Calculated properties

| crystal | case | theory | remark | result |
|---|---|---|---|---|
| clean (0001) surface of ruthenium | (cyclopentadienyl)tris(dimethylamido)hafnium adsorbed on a full inhibitor layer of iodoethane (bound by EtI → C2H4* + I* + ½ H2; 2.5 per nm²), 1.57 nm² cell | transition-state theory on r2SCAN+rVV10 | not checked against measurements; with estimated vibrations | Arrhenius activation energy of molecular desorption at 250 °C 0.83 eV; log10 of the prefactor of molecular desorption in s⁻¹ at 250 °C 19.1; base-10 logarithm of the rate constant for desorption of the intact molecule in s⁻¹ at 150 °C 9.3; base-10 logarithm of the rate constant for desorption of the intact molecule in s⁻¹ at 250 °C 11.2; base-10 logarithm of the rate constant for desorption of the intact molecule in s⁻¹ at 350 °C 12.4 |
| a-Ta$_{2}$O$_{5}$ slab with 4.7 surface OH per nm² | Mo(C6H6)2 adsorbed, 1.27 nm² cell | transition-state theory on r2SCAN+rVV10 | not checked against measurements; a structure isn't fully relaxed; one patch of a glass that a learned potential made; the slab has a lower form | Arrhenius activation energy of molecular desorption at 250 °C 1.06 eV; log10 of the prefactor of molecular desorption in s⁻¹ at 250 °C 16.9; base-10 logarithm of the rate constant for desorption of the intact molecule in s⁻¹ at 150 °C 4.2; base-10 logarithm of the rate constant for desorption of the intact molecule in s⁻¹ at 250 °C 6.6; base-10 logarithm of the rate constant for desorption of the intact molecule in s⁻¹ at 350 °C 8.2; base-10 logarithm of the rate constant for desorption of the intact molecule in s⁻¹ at 450 °C 9.4 |
| a-Al$_{2}$O$_{3}$ slab with 7.2 surface OH per nm² | trimethylaluminium adsorbed, 1.11 nm² cell | transition-state theory on HSE06-D3(BJ)//r2SCAN+rVV10 | not checked against measurements; includes a surface proton's move; one patch of a glass that a learned potential made; the slab has a lower form | Arrhenius activation energy of molecular desorption at 250 °C 1.79 eV; base-10 logarithm of the rate constant for desorption of the intact molecule in s⁻¹ at 150 °C -2.7; base-10 logarithm of the rate constant for desorption of the intact molecule in s⁻¹ at 250 °C 1.4; base-10 logarithm of the rate constant for desorption of the intact molecule in s⁻¹ at 350 °C 4.2; base-10 logarithm of the rate constant for desorption of the intact molecule in s⁻¹ at 450 °C 6.1 |
| amorphous SiO2 with 4.1 OH per nm² | tricarbonyl(2,3-dimethylbutadiene)ruthenium adsorbed on a full inhibitor layer of butylphosphonic acid (bound by BuPO3H2 + OH* → PC4H10O3* + H2O; 3.4 per nm²), less one molecule per cell,, 1.45 nm² cell | transition-state theory on rev-vdW-DF2//r2SCAN+rVV10 | not checked against measurements; one patch of a glass that a learned potential made; the slab has a lower form; with estimated vibrations | Arrhenius activation energy of molecular desorption at 250 °C 0.61 eV; base-10 logarithm of the rate constant for desorption of the intact molecule in s⁻¹ at 150 °C 11.1; base-10 logarithm of the rate constant for desorption of the intact molecule in s⁻¹ at 250 °C 12.5 |
| amorphous Si3N4 with 4.3 NH2 and 4.3 NH per nm² | tris(tert-butoxy)(hydroxy)silane adsorbed, 1.16 nm² cell | transition-state theory on HSE06-D3(BJ)//r2SCAN+rVV10 | not checked against measurements; crowded by its periodic images; one patch of a glass that a learned potential made; the slab has a lower form | Arrhenius activation energy of molecular desorption at 250 °C 1.49 eV; base-10 logarithm of the rate constant for desorption of the intact molecule in s⁻¹ at 150 °C 1.8; base-10 logarithm of the rate constant for desorption of the intact molecule in s⁻¹ at 250 °C 5.3; base-10 logarithm of the rate constant for desorption of the intact molecule in s⁻¹ at 350 °C 7.6; base-10 logarithm of the rate constant for desorption of the intact molecule in s⁻¹ at 450 °C 9.2 |
| amorphous HfO2 with 6.7 OH per nm² | HfCl4 adsorbed on a full inhibitor layer of 3-hexyne (bound by hexyne + H* → C6H11*; 2.5 per nm²), less one molecule per cell,, 1.19 nm² cell | transition-state theory on rev-vdW-DF2//r2SCAN+rVV10 | not checked against measurements; one patch of a glass that a learned potential made; with estimated vibrations | Arrhenius activation energy of molecular desorption at 250 °C 1.45 eV; base-10 logarithm of the rate constant for desorption of the intact molecule in s⁻¹ at 150 °C 0.5; base-10 logarithm of the rate constant for desorption of the intact molecule in s⁻¹ at 250 °C 3.8; base-10 logarithm of the rate constant for desorption of the intact molecule in s⁻¹ at 350 °C 6.0 |
| bare TiN(100) | RuO4 adsorbed on a full inhibitor layer of butanethiol (bound by BuSH → C4H9S* + ½ H2; 5.6 per nm²), 1.78 nm² cell | transition-state theory on rev-vdW-DF2//r2SCAN+rVV10 | not checked against measurements; the reference layer relaxed to a lower form; with estimated vibrations | Arrhenius activation energy of molecular desorption at 250 °C 0.35 eV; base-10 logarithm of the rate constant for desorption of the intact molecule in s⁻¹ at 150 °C 11.2; base-10 logarithm of the rate constant for desorption of the intact molecule in s⁻¹ at 250 °C 12.0; base-10 logarithm of the rate constant for desorption of the intact molecule in s⁻¹ at 350 °C 12.5 |
| clean (110) surface of molybdenum | Mo(CO)6 adsorbed on a full inhibitor layer of C6H6 (bound by C6H6 → C6H5* + ½ H2; 2.6 per nm²), less one molecule per cell,, 1.54 nm² cell | transition-state theory on optB88-vdW//r2SCAN+rVV10 | not checked against measurements; the adsorbed molecule has taken so much charge that it has all but reacted; with estimated vibrations | Arrhenius activation energy of molecular desorption at 250 °C 4.09 eV; base-10 logarithm of the rate constant for desorption of the intact molecule in s⁻¹ at 150 °C -29.6; base-10 logarithm of the rate constant for desorption of the intact molecule in s⁻¹ at 250 °C -20.3; base-10 logarithm of the rate constant for desorption of the intact molecule in s⁻¹ at 350 °C -14.0 |
| clean (110) surface of tungsten | dicarbonyl(methylcyclopentadienyl)(nitrosyl)molybdenum adsorbed on a full inhibitor layer of aniline (bound by aniline → C6H6N* + ½ H2; 2.0 per nm²), 1.48 nm² cell | transition-state theory on r2SCAN+rVV10 | not checked against measurements; with estimated vibrations | Arrhenius activation energy of molecular desorption at 250 °C 4.19 eV; log10 of the prefactor of molecular desorption in s⁻¹ at 250 °C 22.1; base-10 logarithm of the rate constant for desorption of the intact molecule in s⁻¹ at 150 °C -27.8; base-10 logarithm of the rate constant for desorption of the intact molecule in s⁻¹ at 250 °C -18.2; base-10 logarithm of the rate constant for desorption of the intact molecule in s⁻¹ at 350 °C -11.8 |
| hydroxylated monoclinic ZrO2(-111), with 4.5 bridging OH per nm² | HfI4 adsorbed, 1.33 nm² cell | transition-state theory on r2SCAN+rVV10 | not checked against measurements; includes a rearrangement of the surface | Arrhenius activation energy of molecular desorption at 250 °C 3.19 eV; log10 of the prefactor of molecular desorption in s⁻¹ at 250 °C 17.8; base-10 logarithm of the rate constant for desorption of the intact molecule in s⁻¹ at 150 °C -20.2; base-10 logarithm of the rate constant for desorption of the intact molecule in s⁻¹ at 250 °C -12.9; base-10 logarithm of the rate constant for desorption of the intact molecule in s⁻¹ at 350 °C -8.0; base-10 logarithm of the rate constant for desorption of the intact molecule in s⁻¹ at 450 °C -4.4 |
| clean (111) surface of iridium | MoO2Cl2 adsorbed, 1.02 nm² cell | transition-state theory on r2SCAN+rVV10 | the adsorbed molecule has a nearly broken bond | Arrhenius activation energy of molecular desorption at 250 °C 2.23 eV; log10 of the prefactor of molecular desorption in s⁻¹ at 250 °C 18.0; base-10 logarithm of the rate constant for desorption of the intact molecule in s⁻¹ at 150 °C -8.6; base-10 logarithm of the rate constant for desorption of the intact molecule in s⁻¹ at 250 °C -3.5; base-10 logarithm of the rate constant for desorption of the intact molecule in s⁻¹ at 350 °C 0.0; base-10 logarithm of the rate constant for desorption of the intact molecule in s⁻¹ at 450 °C 2.4 |
| a-TiO$_{2}$ slab with 4.1 surface OH per nm² | tetrakis(dimethylamido)titanium adsorbed on a full inhibitor layer of aniline (bound by aniline + OH* → C6H6N* + H2O; 2.7 per nm²), 1.46 nm² cell | transition-state theory on optB88-vdW//r2SCAN+rVV10 | not checked against measurements; it binds more strongly between the inhibitors; one patch of a glass that a learned potential made; rates may be too high at low temperature; with estimated vibrations | Arrhenius activation energy of molecular desorption at 250 °C 1.42 eV; base-10 logarithm of the rate constant for desorption of the intact molecule in s⁻¹ at 150 °C 1.9; base-10 logarithm of the rate constant for desorption of the intact molecule in s⁻¹ at 250 °C 5.1; base-10 logarithm of the rate constant for desorption of the intact molecule in s⁻¹ at 350 °C 7.3 |
| AlN(0001) with three NH$_{2}$ and one NH$_{3}$ per four surface Al atoms | aniline adsorbed, 1.00 nm² cell | transition-state theory on r2SCAN+rVV10 | not checked against measurements; the polar slab has an unscreened field | Arrhenius activation energy of molecular desorption at 250 °C 0.55 eV; log10 of the prefactor of molecular desorption in s⁻¹ at 250 °C 16.7; base-10 logarithm of the rate constant for desorption of the intact molecule in s⁻¹ at 150 °C 10.1; base-10 logarithm of the rate constant for desorption of the intact molecule in s⁻¹ at 250 °C 11.4; base-10 logarithm of the rate constant for desorption of the intact molecule in s⁻¹ at 350 °C 12.2; base-10 logarithm of the rate constant for desorption of the intact molecule in s⁻¹ at 450 °C 12.8 |
| clean (111) surface of copper | HfI4 adsorbed on a full inhibitor layer of acetic acid (bound by AcOH → C2H3O2* + ½ H2; 6.7 per nm²), less one molecule per cell,, 1.48 nm² cell | transition-state theory on r2SCAN+rVV10 | not checked against measurements; with estimated vibrations | Arrhenius activation energy of molecular desorption at 250 °C 0.62 eV; log10 of the prefactor of molecular desorption in s⁻¹ at 250 °C 17.8; base-10 logarithm of the rate constant for desorption of the intact molecule in s⁻¹ at 150 °C 10.4; base-10 logarithm of the rate constant for desorption of the intact molecule in s⁻¹ at 250 °C 11.9; base-10 logarithm of the rate constant for desorption of the intact molecule in s⁻¹ at 350 °C 12.8 |
| clean (111) surface of platinum | tetrakis(dimethylamido)hafnium adsorbed on a full inhibitor layer of butanethiol (bound by BuSH → C4H9S* + ½ H2; 5.4 per nm²), less one molecule per cell,, 1.67 nm² cell | transition-state theory on r2SCAN+rVV10 | not checked against measurements; with estimated vibrations | Arrhenius activation energy of molecular desorption at 250 °C 0.64 eV; log10 of the prefactor of molecular desorption in s⁻¹ at 250 °C 19.1; base-10 logarithm of the rate constant for desorption of the intact molecule in s⁻¹ at 150 °C 11.4; base-10 logarithm of the rate constant for desorption of the intact molecule in s⁻¹ at 250 °C 12.9 |
| OH-covered Cu$_{2}$O(100) (5.6 bridging OH per nm²), a model for native Cu oxide | H2O adsorbed on a full inhibitor layer of bis(dimethylamino)dimethylsilane (bound by SiMe2(NMe2)2 + H* → SiC4H12N* + C2H7N; 1.4 per nm²), 1.43 nm² cell | transition-state theory on rev-vdW-DF2//r2SCAN+rVV10 | r2SCAN+rVV10 missed its lab check on layers' densities and losses | Arrhenius activation energy of molecular desorption at 250 °C 0.44 eV; base-10 logarithm of the rate constant for desorption of the intact molecule in s⁻¹ at 150 °C 10.8; base-10 logarithm of the rate constant for desorption of the intact molecule in s⁻¹ at 250 °C 11.8; base-10 logarithm of the rate constant for desorption of the intact molecule in s⁻¹ at 350 °C 12.5; base-10 logarithm of the rate constant for desorption of the intact molecule in s⁻¹ at 450 °C 12.9 |